monoclinic tin telluride (Sn2Te5) (C2/m, no. 12) | HSE06 hybrid DFT | calculated band-gap energy 0.4 eV
MgW4O12 (P1) | r²SCAN+U | calculated band-gap energy 0.7 eV